Computed values

We ran PBEsol ΔSCF on r2SCAN+rVV10 geometries on an N atom (in C8H20MoN3; bonded to C and Mo; accepting an H bond from O; one of 2 alike) of the adsorbed product of the step O-Mo(NtBu)2(NMe2)* + NH3 → O-Mo(NtBu)2(NH2)* + HNMe2 (earlier: Mo(NtBu)2(NMe2)2 binds at O-H and loses NMe2 as HNMe2) on α-cristobalite SiO2(101) surface with 4.9 single silanol groups per nm² (coverage = 0.61/nm2) (remark: not checked against measurements; the product may have lower forms) and found that its core-level N 1s binding-energy shift (relative to N bonded to C and Mo in gaseous Mo(NtBu)2(NMe2)2) is 0.85 eV.